DFT results

Hf2TiVO8 (space group Pmmm), neutral missing oxygen atom (next to 2 Hf and 1 V), 36-atom supercell
functional: DFT-PBEsol
D(E) averaged from about 0.4 eV below to about 0.4 eV above EF: 0.366 states/eV per atom
spin polarization near EF: 71.96 %
net spin magnetization integrated over the cell: 4.953 Bohr magnetons
largest atomic spin magnetic moment: 1.357 Bohr magnetons

La2Cu3Al (space group P63/mmc)
functional: DFT-PBEsol
D(E) averaged from about 0.4 eV below to about 0.4 eV above EF: 0.521 states/eV per atom

ordered Sn0.6Ge0.4 (space group Cm)
functional: DFT-HSE06
D(E) averaged from about 0.4 eV below to about 0.4 eV above EF: 0.047 states/eV per atom

Ta3Nb2Fe (space group Cmmm), neutral Ta-on-Nb antisite, 24-atom cell
functional: DFT-r2SCAN
D(E) averaged from about 0.4 eV below to about 0.4 eV above EF: 1.034 states/eV per atom
spin polarization near EF: 7.14 %
largest atomic spin magnetic moment: 1.885 Bohr magnetons

RuCo3Ge3Si (space group R3)
functional: DFT-r2SCAN
D(E) averaged from about 0.4 eV below to about 0.4 eV above EF: 0.415 states/eV per atom
spin polarization near EF: -27.08 %
largest atomic spin magnetic moment: 0.844 Bohr magnetons

TaFePd14 (space group P4/mmm), platinum-on-palladium substitution (site 4 of 5), 1 of 28 replaced
functional: MS-PBEl
D(E) averaged from about 0.4 eV below to about 0.4 eV above EF: 0.968 states/eV per atom
spin polarization near EF: -9.90 %
net spin magnetization integrated over the cell: 9.316 Bohr magnetons
largest atomic spin magnetic moment: 3.471 Bohr magnetons

YCu3O4 (space group Pm-3n), fluorine-on-oxygen substitution, 1 of 16 replaced
functional: DFT-HSE06
D(E) averaged from about 0.4 eV below to about 0.4 eV above EF: 0.259 states/eV per atom

Ti8PbO9 (space group R3m), widely separated impurity pair
functional: DFT-HSE06
D(E) averaged from about 0.4 eV below to about 0.4 eV above EF: 0.206 states/eV per atom